Simulation summary

When Br₃PbTl (Cmcm) is calculated with DFT (PBEsol), the transverse speed of sound in a polycrystal is 0.993 km/s and the elastic Debye temperature is 103.4 K.
When double perovskite La₂O₆PtZn is calculated with DFT (PBEsol), the transverse speed of sound in a polycrystal is 2.416 km/s and the elastic Debye temperature is 349.6 K.
We ran r2SCAN meta-GGA on Ni₃PtSi₈ (Pm-3m) and found that its transverse speed of sound in a polycrystal is 2.810 km/s and its elastic Debye temperature is 393.1 K.
We ran MACE-MPA-0 (machine-learned potential) on Co₃IrLa₂ (R-3m) and found that its transverse speed of sound in a polycrystal is 1.359 km/s and its elastic Debye temperature is 177.8 K.
When CoGe₈NiPd₂ (C2) is calculated with PET-OMat-S (machine-learned potential), the transverse speed of sound in a polycrystal is 2.091 km/s and the elastic Debye temperature is 275.5 K.
When Cu₄Pd₅Pt (P2/m) is calculated with EAM (force field), the transverse speed of sound in a polycrystal is 1.960 km/s and the elastic Debye temperature is 274.6 K.
We ran DFT (PBEsol) on Pb₆S₂SeTe₃ (Cm) and found that its transverse speed of sound in a polycrystal is 1.858 km/s and its elastic Debye temperature is 198.3 K.
When In₃PbPd₂ (Fmm2) is calculated with r2SCAN meta-GGA, the transverse speed of sound in a polycrystal is 1.634 km/s and the elastic Debye temperature is 197.9 K.
We ran SevenNet-l3i5 (machine-learned potential) on CaO₁₂Pb₄Ru₂Sr (P-1) and found that its transverse speed of sound in a polycrystal is 2.062 km/s and its elastic Debye temperature is 279.9 K.
When GeO₁₄Si₃Y₄ (P2₁) is calculated with SevenNet-0+D3(BJ) (machine-learned potential), the transverse speed of sound in a polycrystal is 3.664 km/s and the elastic Debye temperature is 525.7 K.
We ran Stillinger-Weber (force field) on Cd₄HgS₂Se₃ (Cm) and found that its transverse speed of sound in a polycrystal is 2.308 km/s and its elastic Debye temperature is 256.0 K.
We ran PET-OMat-S (machine-learned potential) on Ba2SrFe3O9 (P-3m1) and found that its transverse speed of sound in a polycrystal is 3.658 km/s and its elastic Debye temperature is 517.3 K.
We ran PET-MAD-S 1.6 (machine-learned potential) on RaSr2Cd6As6 (P-31m) and found that its transverse speed of sound in a polycrystal is 2.017 km/s and its elastic Debye temperature is 222.7 K.
When Co₂GeLaScSi (Imm2) is calculated with MACE-MPA-0 (machine-learned potential) (remark: doubtful: it relaxed to a cell whose proportions differ from the given one's by over 8%), the transverse speed of sound in a polycrystal is 2.530 km/s and the elastic Debye temperature is 318.2 K.
We ran MACE-MPA-0 (machine-learned potential) on Ac₄Ag₃CuO₄S₃Se (Cm) and found that its transverse speed of sound in a polycrystal is 1.942 km/s and its elastic Debye temperature is 236.8 K.
When AlBi₃Cs₃Ga₂H₃ (R3) is calculated with SevenNet-l3i5 (machine-learned potential), the transverse speed of sound in a polycrystal is 1.134 km/s and the elastic Debye temperature is 117.8 K.